At the r2SCAN+U level, MgPt3O6 (Cmmm, orthorhombic) shows a mass density of 10.46 g/cm3.
According to r2SCAN meta-GGA, CaAlBO4 (Pnma, orthorhombic) has a mass density of 3.32 g/cm3, a formation energy with respect to competing phases of 43 meV atom⁻¹ and an atomization energy per atom of 6.43 eV atom⁻¹.
At the DFT (PBE) level, BaB2O3F2 (P31m, trigonal) shows a mass density of 4.50 g/cm3 and an atomization energy per atom of 6.19 eV atom⁻¹.
At the r2SCAN meta-GGA level, YFe2Co2 (I4/mmm, tetragonal) shows a mass density of 7.00 g/cm3, a formation energy with respect to competing phases of 137 meV atom⁻¹, an atomization energy per atom of 4.62 eV atom⁻¹ and a density of states at the Fermi energy of 0.55 per eV per atom.
At the r2SCAN meta-GGA level, BiGaO3 (R3c, rhombohedral) shows a mass density of 8.95 g/cm3, a formation energy with respect to competing phases of 51 meV atom⁻¹ and an atomization energy per atom of 4.38 eV atom⁻¹.
At the r2SCAN+U+rVV10 level, Fe(OH)3·H2O (Pc) shows a mass density of 3.00 g/cm3 and a formation energy with respect to competing phases of 31 meV atom⁻¹.
At the r2SCAN meta-GGA level, ScWO4 (P-1, triclinic) shows a mass density of 7.06 g/cm3, a formation energy with respect to competing phases of 24 meV atom⁻¹ and an atomization energy per atom of 6.79 eV atom⁻¹.
According to r2SCAN meta-GGA, Mn3Ni8ZnAl4 (P4/mmm) has a mass density of 7.03 g/cm3, a formation energy with respect to competing phases of 17 meV atom⁻¹, an atomization energy per atom of 4.40 eV atom⁻¹ and a density of states at the Fermi energy of 0.46 per eV per atom.
According to r2SCAN+U, LiCoNbO4 (Cmc21) has a mass density of 4.84 g/cm3 and a formation energy with respect to competing phases of 30 meV atom⁻¹.
At the DFT (PBE) level, Sr3Ca5Ni (P3m1, trigonal) shows a mass density of 2.28 g/cm3, a formation energy with respect to competing phases of 13 meV atom⁻¹, an atomization energy per atom of 2.15 eV atom⁻¹ and a density of states at the Fermi energy of 0.84 per eV per atom.
According to vdW-DF3-opt2, GeSb2As2Te4 (P3m1, trigonal) has a mass density of 6.36 g/cm3, a formation energy with respect to competing phases of 43 meV atom⁻¹ and a density of states at the Fermi energy of 0.02 per eV per atom.
At the DFT (PBE) level, ThGeTe (I4/mmm) shows a mass density of 8.73 g/cm3, a formation energy with respect to competing phases of -87 meV atom⁻¹, an atomization energy per atom of 5.14 eV atom⁻¹ and a density of states at the Fermi energy of 0.23 per eV per atom. When ThGeTe (tetragonal) is measured, the density is 8.97 g/cm³ (powder, X-ray density).
According to r2SCAN meta-GGA, Ni3Ga3SnGe2 (P3m1) has a mass density of 7.66 g/cm3, a formation energy with respect to competing phases of 51 meV atom⁻¹, an atomization energy per atom of 3.97 eV atom⁻¹ and a density of states at the Fermi energy of 0.33 per eV per atom.
At the r2SCAN+rVV10 level, Zn2NI (Pnma, orthorhombic) shows a mass density of 5.78 g/cm3, a formation energy with respect to competing phases of -60 meV atom⁻¹ and an atomization energy per atom of 2.76 eV atom⁻¹.
At the r2SCAN meta-GGA level, ScW(BO3)2 (R-3, rhombohedral) shows a mass density of 5.72 g/cm3, a formation energy with respect to competing phases of 173 meV atom⁻¹ and an atomization energy per atom of 6.72 eV atom⁻¹.
At the r2SCAN meta-GGA level, Ca2Cu4Si3P (P4mm) shows a mass density of 4.72 g/cm3, a formation energy with respect to competing phases of 15 meV atom⁻¹, an atomization energy per atom of 4.23 eV atom⁻¹ and a density of states at the Fermi energy of 0.26 per eV per atom.
According to r2SCAN meta-GGA, CoCr3S6 (R-3, rhombohedral) has a mass density of 4.13 g/cm3, a formation energy with respect to competing phases of 54 meV atom⁻¹ and an atomization energy per atom of 4.16 eV atom⁻¹.
According to r2SCAN meta-GGA, NaAlH2 (Cmcm, orthorhombic) has a mass density of 1.39 g/cm3, a formation energy with respect to competing phases of 69 meV atom⁻¹ and an atomization energy per atom of 2.49 eV atom⁻¹.
According to DFT (PBE), CsB3S5 (P-421m) has a mass density of 2.55 g/cm3, a formation energy with respect to competing phases of 8 meV atom⁻¹ and an atomization energy per atom of 4.50 eV atom⁻¹.
At the r2SCAN+rVV10 level, PrPd7B (P4/nmm, tetragonal) shows a mass density of 10.67 g/cm3, a formation energy with respect to competing phases of 14 meV atom⁻¹ and a density of states at the Fermi energy of 0.44 per eV per atom.
At the r2SCAN meta-GGA level, LaRuSn (P4/nmm, tetragonal) shows a mass density of 7.84 g/cm3, a formation energy with respect to competing phases of 31 meV atom⁻¹, an atomization energy per atom of 5.09 eV atom⁻¹ and a density of states at the Fermi energy of 1.11 per eV per atom.
At the r2SCAN+U level, Cs2LiCr3F12 (R-3m, rhombohedral) shows a mass density of 4.05 g/cm3 and a formation energy with respect to competing phases of -15 meV atom⁻¹.
According to r2SCAN+U, KCuFeF6 (P4/nmm, tetragonal) has a mass density of 3.60 g/cm3 and a formation energy with respect to competing phases of 33 meV atom⁻¹.
According to r2SCAN meta-GGA, CuMn2NTe (P4/mmm, tetragonal) has a mass density of 7.00 g/cm3, a formation energy with respect to competing phases of 253 meV atom⁻¹, an atomization energy per atom of 3.70 eV atom⁻¹ and a density of states at the Fermi energy of 0.05 per eV per atom.
According to r2SCAN meta-GGA, YPtAl2 (Cmcm, orthorhombic) has a mass density of 7.37 g/cm3, a formation energy with respect to competing phases of -29 meV atom⁻¹, an atomization energy per atom of 5.33 eV atom⁻¹ and a density of states at the Fermi energy of 0.32 per eV per atom.
At the r2SCAN+U level, Mn5O8 (C2/m) shows a mass density of 4.86 g/cm3 and a formation energy with respect to competing phases of -6 meV atom⁻¹. In experiments on it, the density is 4.85 g/cm³ (monoclinic, 293 K).
According to r2SCAN meta-GGA, double perovskite La2FeCrO6 (P21/c, monoclinic) has a mass density of 6.69 g/cm3, a formation energy with respect to competing phases of 7 meV atom⁻¹ and an atomization energy per atom of 6.29 eV atom⁻¹.
At the r2SCAN meta-GGA level, Lu6Cu2Sn (Immm, orthorhombic) shows a mass density of 9.90 g/cm3, a formation energy with respect to competing phases of 33 meV atom⁻¹, an atomization energy per atom of 4.43 eV atom⁻¹ and a density of states at the Fermi energy of 0.55 per eV per atom.
At the r2SCAN+U level, Ca2OsVO6 (P21/c, monoclinic) shows a mass density of 6.15 g/cm3 and a formation energy with respect to competing phases of 41 meV atom⁻¹.
According to r2SCAN meta-GGA, Hf3Ta2Ir3C (P63/mcm, hexagonal) has a mass density of 16.86 g/cm3, an atomization energy per atom of 7.96 eV atom⁻¹ and a density of states at the Fermi energy of 0.73 per eV per atom.
According to DFT (PBE), LaCrN2 (P4/mmm) has a mass density of 6.85 g/cm3, an atomization energy per atom of 5.64 eV atom⁻¹ and a density of states at the Fermi energy of 0.46 per eV per atom.
According to r2SCAN meta-GGA, GdCuAl (P-62m) has a mass density of 7.11 g/cm3, a formation energy with respect to competing phases of -39 meV atom⁻¹, an atomization energy per atom of 4.28 eV atom⁻¹ and a density of states at the Fermi energy of 0.51 per eV per atom.